We ran r²SCAN on Sr2Mg3Ga in R-3m and found that its unscreened plasma energy of the conduction electrons is 4.38 eV, its minimum principal-axis bare plasma energy ħω_p,min is 4.06 eV, its lowest plasmon energy ħω_pl is 10.31 eV, its −ε1/ε2 at 633 nm is 0.98, its solar energy absorption of an opaque layer is 29 % and its visible light transmittance of a 10 nm film is 41 %. We ran r²SCAN+rVV10 on Ba3SeS2 in Immm and found that its slope of Eg versus pressure is -34.6 meV/GPa, its calculated hydrostatic deformation potential of the gap (dE_g/dlnV) is 1.54 eV, its calculated hydrostatic deformation potential of the lowest direct gap (dE/d ln V) is 2.30 eV and its bulk modulus under hydrostatic loading is 44.4 GPa. We ran r²SCAN+rVV10 on C10H5F5Fe in P21/m and found that its C–H nearest-neighbor distance is 1.08 Å, its C–F nearest-neighbor distance is 1.33 Å and its Fe–C nearest-neighbor distance is 1.99 Å. When CsKVCl6 in Cm is calculated with HSE, the max. abs. magnetic moment per V atom (within atomic spheres) is 0.95 μ_B.